Compound; Space group; Theory; Energy of formation [eV/atom]
Mo3S3SeTe2; No. 8; PET-MAD-S 1.6+D3(BJ) (machine-learned potential); -0.74